DFT results

[r2SCAN+D3(BJ)] TaWS2Se2 (Cm): cell volume per atom = 20 A^3/atom
[DFT-HSE06] NaAcPo₂ (R3̄m, rhombohedral): unit-cell edge length a = 4.851 Å, c-axis length = 23.12 Å, crystallographic density Dx = 7.061 g/cm^3, ⟨dNN⟩ = 3.395 Å, minimum distance between any two atoms = 3.391 Å
[DFT-r2SCAN] LiSn₇Se₈ (Fmmm, orthorhombic), small pair separation: closest separation of the Li atom pair = 4.160 Å
[DFT-r2SCAN] ordered Ge₀.₁₂₅Si₀.₈₇₅ (I4̄2m, tetragonal), antimony incorporated on the silicon sublattice (site 2 of 3), 1 of 28 replaced: calculated largest Eg near the Fermi energy = 0.664 eV, calculated energy gap between occupied and unoccupied states = 0.000 eV
[DFT-HSE06] Al₂SiTe (I4̄2d, tetragonal) (remark: doubtful): electron band mass = 0.33 mₑ
[DFT-HSE06] ordered InP₀.₅Sb₀.₅ (P1̄, triclinic): DOS within ~0.4 eV of EF = 0.251 states/eV per atom
[DFT-HSE06] Zr₂Ru₁₂Si₇ (P6̄, hexagonal), neutral ruthenium vacancy (5-fold site), supercell of 42 atoms: DOS within ~0.4 eV of EF = 0.532 states/eV per atom
[DFT-HSE06] Ga4N3P, (11-20) film, about 8 Å thick (on the ordered crystal's own axes), with As for the outermost P: calculated direct gap Eg,dir = 1.257 eV
[PBEsol+U] LaCrF₆ (Fm3̄m, cubic): maximum local spin moment = 2.819 μ_B
[DFT-r2SCAN] vanadium(IV) selenide, iodine incorporated on the selenium sublattice in a sheet, doped with 7.14% iodine: thickness excluding van der Waals radii = 3.532 Å, mean distance between the dopant and its 3 nearest neighbours = 2.803 Å, ΔA_atom/A_atom = 3.032 %
[DFT-HSE06] Na₉Ta₂VTe₁₂ (P3m1, trigonal): enthalpy of formation = -0.7 eV/atom
[DFT-PBEsol] plutonium(III) oxyfluoride(1 0 0) slab (P4/nmm, tetragonal), d_slab = 5.9 Å (remark: doubtful): E_vac − EF = 2.4 eV
[DFT-PBEsol] ordered Cs₀.₂Rb₀.₈I (R3̄m, rhombohedral), barium incorporated on the rubidium sublattice (site 2 of 2), 1 of 12 replaced: substitutional energy = 0.7 eV
[HISS+SOC] Tl4ZrTe4 (C2/m), (110) surface, 8.1 Å film: calculated direct gap Eg,dir = 1.604 eV
[DFT-PBEsol] Al2Te3 (Cc), (010) surface, 19.0 Å film: IP = 5.1 eV
[DFT-r2SCAN] Sr₂TiRuO₆ (Fm3̄m, cubic), vanadium incorporated on the ruthenium sublattice, 1 of 4 replaced: unit-cell edge length a = 7.807 Å, mean distance between the dopant and its 6 nearest neighbours = 1.899 Å, relative change in volume per atom = -0.921 %
[GFN1-xTB (tight binding)] ordered Si₀.₅Ge₀.₅ (Pmmn, orthorhombic), aluminum incorporated on the silicon sublattice, 1 of 16 replaced: calculated energy gap between occupied and unoccupied states = 0.000 eV
[r2SCAN+rVV10] YZr₂N₃ (I4/mmm, tetragonal), phosphorus incorporated on the nitrogen sublattice (next to 1 Y and 5 Zr), 1 of 15 replaced: DOS within ~0.4 eV of EF = 0.254 states/eV per atom
[optB88-vdW] Si₄CGe₃ (P4̄m2, tetragonal): DOS within ~0.4 eV of EF = 0.088 states/eV per atom
[r2SCAN+rVV10] ordered Mg₀.₅Zn₀.₅Ga₂O₄ (R3m, rhombohedral), neutral oxygen vacancy (next to 4 Ga), 28 atoms per supercell, pure elements as reference: E_f = 5.6 eV
[DFT-r2SCAN] SrGe₂O₅ (P1̄, triclinic), silicon incorporated on the germanium sublattice (site 1 of 3), 1 of 8 replaced: unit-cell edge length a = 5.530 Å, lattice constant b = 5.616 Å, c-axis length = 6.879 Å, mean distance between the dopant and its 6 nearest neighbours = 1.830 Å, relative change in volume per atom = -1.461 %
[DFT-PBEsol] Sr₃PdSn₃Bi₂ (P31m, trigonal): DOS within ~0.4 eV of EF = 0.477 states/eV per atom
[LDA (VWN)] Ag₃Cu₄ (I4mm, tetragonal): DOS within ~0.4 eV of EF = 0.292 states/eV per atom
[DFT-HSE06] YRuO3 (Pnma), (001) surface, 5.1 Å film: maximum local spin moment = 1.875 μ_B